DFT results

At the RPBE level, a (001) slab of monoclinic Ge5SbTe7 [Cm] shows an E_surf of 0.00 J/m^2.
At the r2SCAN level, a (001) slab of tetragonal hafnium silicon selenide [P4/nmm] shows an E_surf of 0.08 J/m^2.
According to r2SCAN, a (10-10) slab of hexagonal TaScN2 [P6_3/mmc] has an E_surf of 2.42 J/m^2.
According to r2SCAN, a (310) slab of tetragonal TaRuO4 [I4_1md] has an E_surf of 1.56 J/m^2.
At the r2SCAN level, the (01-12) surface of Cd2SnO4 [R-3] shows an E_surf of 0.86 J/m^2.
At the r2SCAN level, a (131) slab of orthorhombic V3C [Cmcm] shows an E_surf of 3.05 J/m^2.
At the r2SCAN level, a (10-16) slab of hexagonal GaHfCu2 [P6_3/mmc] shows an E_surf of 2.06 J/m^2.
According to r2SCAN+U+rVV10, a (101) slab of tetragonal CuGdEuO4 [I4mm] has an E_surf of 1.41 J/m^2.
At the r2SCAN level, a (10-11) slab of Ni3Ti-type Pd3Zr shows an E_surf of 1.96 J/m^2.
According to r2SCAN, the (010) surface of Ag3PS4 [Pmn21] has an E_surf of 0.18 J/m^2.
At the r2SCAN+rVV10 level, a (101) slab of anatase titanium dioxide [I4_1/amd] shows an E_surf of 0.85 J/m^2. When TiO2 (anatase, I41/amd) is measured, the mean surface energy is 0.7 J/m².
According to r2SCAN, a (11-1) slab of monoclinic WTa11Si24 [C2] has an E_surf of 2.13 J/m^2.
At the r2SCAN level, a (015) slab of orthorhombic AgCu9 [Pmmm] shows an E_surf of 1.47 J/m^2.
At the r2SCAN level, a (111) slab of orthorhombic Cd2Cu3O5 [Cmmm] (remark: may be polar) shows an E_surf of 0.87 J/m^2.
At the r2SCAN level, a (01-1) slab of triclinic Sn2Al3Fe3 [P-1] shows an E_surf of 0.97 J/m^2.
According to r2SCAN, the (100) surface of CaHg7Zn8S16 [P1] (remark: may be polar) has an E_surf of 0.47 J/m^2.